r²SCAN gives Ti2SnC MAX phase in P63/mmc a volume of 14.9 Å³ per atom.